Al3 In1 O8 Zn2 (R3̄m, #166), pressure: 4 GPa by PET-MAD-S 1.6 (machine-learned potential) -> volume 10.0 Å³/atom
Bi1 Br4 Li1, 2D sheet, +0.5% in-plane biaxial strain by DFT-PBE -> electron affinity 4.59 eV
Fe1 O6 Sr2 Ta1 (P4/mmm, #123), under uniaxial strain of +1.5% in the [100] direction by DFT-r2SCAN -> net moment 0.47 μB/atom
S1 Se1 Ti1, 2D sheet, using the SnSSe cell parameters by DFT-PBE -> mean distance to the nearest neighbour 2.540 Å, height between the outermost atoms 2.689 Å, mean distance from the Ti site to its 6 nearest neighbours 2.570 Å
N2 Sc1 Y1 (P3m1, #156), using the ScInN₂ cell parameters by DFT-PBEsol -> computed smallest direct gap 2.807 eV
Al2 As5 Ga2 In1 (Cm, #8) by HSE06@PBE -> computed smallest direct gap 1.193 eV
As1 Ga4 P3 (P4̄m2, #115), ε_biax = -0.8% in the (001) plane by GW (G₀W₀@PBEsol) -> computed band gap 1.77 eV; vs measured: GaP0.75As0.25 (alloy, F-43m): band gap = 2.12 eV (300 K, indirect, single-crystal epitaxial film, optical measurement)
Al6 Ti1 W1 (P4/mmm, #123) by DFT-r2SCAN (remark: without LO-TO splitting) -> top optical phonon 383 cm-1
Ag2 Si1 Te3 (Cc, #9) by DFT-PBEsol (remark: doubtful: the gap is so narrow that the bands may be inverted) -> mean electron mass 0.05 m_e
kotoite-type Mg₃B₂O₆ by SCAN -> computed band gap 6.13 eV
C2 Nb1 Si1 (P3m1, #156), P3m1 configuration, 38% heteroatomic pairs by BLYP (remark: doubtful: it includes the strain energy of another functional's geometry) -> energy of formation -0.04 eV/atom
Al3 C5 Zr3 (P6₃/mmc, #194), under uniaxial strain of +2% in the [0001] direction by DFT-r2SCAN -> computed band gap 0.00 eV; vs measured: unstrained Al3 C5 Zr3 (P63/mmc): band gap = 0 eV (metallic, no gap)